Computed values

formula & symmetry & case & theory & remark & formation energy [eV/atom] \\
\hline
C$_{4}$Ho$_{4}$Ni$_{13}$ & Cmmm & - & DFT-PBE & - & -0.35 \\
Ti2NbVN4 & C2/m & - & DFT-PBE & doubtful: it includes the strain energy of another functional's geometry & -1.40 \\
CGeOPb & P3m1 & - & SevenNet-0 (machine-learned potential) & - & 0.27 \\
OTaTe & Pmn2$_{1}$ & - & DFT-PBEsol & - & -1.25 \\
caesium magnesium chloride & R-3m & - & DFT (LDA) & - & -2.16 \\
Cs$_{2}$Mn$_{2}$O$_{5}$Rb$_{2}$ & C2/c & - & PBE+U & - & -1.67 \\
ordered BaSn$_{0.5}$Ge$_{0.5}$F$_{6}$ & C2/m & - & optB86b-vdW & doubtful: it includes the strain energy of another functional's geometry & -3.21 \\
ZrSiSe & P4/nmm & - & r2SCAN+rVV10 & doubtful: it includes the strain energy of another functional's geometry & -1.24 \\
HfN$_{2}$V & P-6m2 & - & DFT-PBE & - & -1.12 \\
Fe3Sn & P63/mmc & spins ferromagnetic & DFT-r2SCAN & doubtful: it includes the strain energy of another functional's geometry & 0.08 \\
Ba$_{6}$Mn$_{5}$O$_{15}$ & R3 & - & PBE+U & - & -2.57 \\
CuNb & P6$_{3}$/mmc & - & PW91 & - & 0.55 \\
ordered YSc$_{0.5}$Al$_{0.5}$N$_{2}$ & R-3m & - & MACE-MPA-0 (machine-learned potential) & - & -1.54 \\
ordered Si$_{0.875}$Ge$_{0.125}$ & Cm & - & MACE-MPA-0 (machine-learned potential) & - & 0.00 \\
SSeSn & - & atomically thin sheet & DFT (LDA) & - & -0.37 \\
Cd6PAs3 & R-3m & - & PET-OMAD-S (machine-learned potential) & - & 0.13 \\